According to WC, the (001) face of Pt (platinum) (9.9 Å thick film) (remark: doubtful: it includes the strain energy of another functional's geometry) has a γ_surf of 2.23 J m⁻². In the lab, Pt (Fm-3m) shows a mean surface energy of 2.28 J/m² (solid at melting point).
At the DFT (r2SCAN) level, a (010)-oriented PdNiSi2 surface in Pmn2_1, #31 (10.7 Å thick film) (remark: doubtful: it includes the strain energy of another functional's geometry) shows a γ_surf of 1.78 J m⁻².